DFT results

The reaction N2(g) → N2* (addition to dangling bonds; one N atom bonds to each site) at two top atoms that face each other across a trough (bare Si and bare C) on 4H-SiC(11$\bar{2}$0) that is otherwise covered with H (surface supercell of 1.07 nm²) was studied in r2SCAN+rVV10, where its length of the new N-Si bond in the product equals 1.82 Å and its length of the new N-C bond in the product equals 1.58 Å.